Formula; Symmetry; Case; Theory; Remark; Net moment [μB per atom]
NpPd2Si2; I4/mmm; +1.2% biaxial strain in the (110) plane; GGA-PBEsol; not the ground state; 0.75
Mn-Fe-Ni compound Mn3FeNi4; P4/mmm; -; GGA-PBEsol; doubtful: a reported test of magnetic order or of stability may not show what is said of it; 2.02
Mn-Ni-Al compound MnNi2Al4; R-3m; -; r²SCAN; -; 0.47
rock-salt CrC; -; -; r²SCAN; -; 0.95
Mg-La-Co compound MgLa2Co2; Cmmm; -; GGA-PBEsol; -; 0.28
Cs4IrS4 (cesium iridium sulfide); C2/m; -; r²SCAN; not the ground state; 0.33
Co2O3 (cobalt oxide); Cmcm; -; r²SCAN; not the ground state; 0.71
C12H16Cl2CuN4O2; P-1; -; optPBE-vdW; -; 0.03